{"compound": "TiSiO4", "space_group": "I-4, no. 82", "system": "-1% biaxial strain parallel to (001)", "method": "rigid-ion Morse (force field)", "elastic strain energy [meV atom⁻¹]": 1.130, "average in-plane stress (σxx + σyy)/2 (tensile > 0) [GPa]": -0.925}
{"compound": "GaAl2P3", "space_group": "P3m1, no. 156", "system": "+1% uniaxial deformation along [0001]", "method": "PET-OMAD-S+D3(BJ) (machine-learned potential)", "elastic strain energy [meV atom⁻¹]": 0.873, "uniaxial stress (+ tensile, − compressive) [GPa]": 1.412}
{"compound": "K2AgSb", "space_group": "Cmcm, no. 63", "system": "-2.25% uniaxial deformation along [100]", "method": "PET-OMat-S+D3(BJ) (machine-learned potential)", "elastic strain energy [meV atom⁻¹]": 2.092, "uniaxial stress (+ tensile, − compressive) [GPa]": -0.928}
{"compound": "Cu2InGaSe2S2", "space_group": "Fmm2", "system": "-2.25% uniaxial strain along [010]", "method": "SevenNet-0 (machine-learned potential)", "elastic strain energy [meV atom⁻¹]": 2.347, "uniaxial stress (+ tensile, − compressive) [GPa]": -1.514}
{"compound": "MgZn2O3", "space_group": "I4/mmm", "system": "+1.5% biaxial strain in the (001) plane", "method": "rigid-ion Morse (force field)", "elastic strain energy [meV atom⁻¹]": 4.079, "average in-plane stress (σxx + σyy)/2 (tensile > 0) [GPa]": 4.537}
{"compound": "Cs4Cu3Ag", "space_group": "Pmm2, no. 25", "system": "+1% biaxial strain parallel to (001)", "method": "PET-OMat-S (machine-learned potential)", "elastic strain energy [meV atom⁻¹]": 0.409, "average in-plane stress (σxx + σyy)/2 (tensile > 0) [GPa]": 0.147}
{"compound": "w-BAs", "system": "-1.5% uniaxial deformation along [0001]", "method": "GFN1-xTB (tight binding)", "elastic strain energy [meV atom⁻¹]": 3.789, "uniaxial stress (+ tensile, − compressive) [GPa]": -6.275}
{"compound": "InSiTe3", "space_group": "P-31m, no. 162", "system": "+1.6% biaxial strain parallel to (0001)", "method": "rVV10", "elastic strain energy [meV atom⁻¹]": 4.126, "average in-plane stress (σxx + σyy)/2 (tensile > 0) [GPa]": 1.251}
{"compound": "MgZnSSe", "space_group": "R3m, no. 160", "system": "-0.8% biaxial strain parallel to (10-10)", "method": "GGA-PBEsol", "elastic strain energy [meV atom⁻¹]": 1.062, "average in-plane stress (σxx + σyy)/2 (tensile > 0) [GPa]": -0.774}
{"compound": "CdHg5Te6", "space_group": "P3m1, no. 156", "system": "-1.6% uniaxial deformation along [0001]", "method": "r²SCAN", "elastic strain energy [meV atom⁻¹]": 1.286, "uniaxial stress (+ tensile, − compressive) [GPa]": -0.742}
{"compound": "AlSb", "system": "-1% uniaxial deformation along [111]", "method": "PET-OMat-S (machine-learned potential)", "elastic strain energy [meV atom⁻¹]": 0.832, "uniaxial stress (+ tensile, − compressive) [GPa]": -0.878}
{"compound": "TiNi2", "space_group": "Cmcm, no. 63", "system": "under uniaxial strain of +2% in the [010] direction, other dimensions fixed", "method": "GGA-PBEsol", "elastic strain energy [meV atom⁻¹]": 3.865, "uniaxial stress (+ tensile, − compressive) [GPa]": 5.089}
{"compound": "A15 Nb3Ge", "space_group": "Pm-3n, no. 223", "system": "+1.5% uniaxial deformation along [001]", "method": "r²SCAN", "remark": "doubtful", "elastic strain energy [meV atom⁻¹]": -1.728}
{"compound": "Cd2SeTe", "space_group": "P-4m2", "system": "-2.25% uniaxial strain along [001]", "method": "Stillinger-Weber (force field)", "elastic strain energy [meV atom⁻¹]": 2.455, "uniaxial stress (+ tensile, − compressive) [GPa]": -1.139}
{"compound": "Mg8SeSTe6", "space_group": "Pm, no. 6", "system": "-2% uniaxial deformation along [010]", "method": "GGA-PBEsol", "elastic strain energy [meV atom⁻¹]": 1.380, "uniaxial stress (+ tensile, − compressive) [GPa]": -0.723}
{"compound": "BaCaAs2", "space_group": "P-6m2, no. 187", "system": "+1% uniaxial deformation along [1-100]", "method": "SG4", "elastic strain energy [meV atom⁻¹]": 0.505, "uniaxial stress (+ tensile, − compressive) [GPa]": 0.561}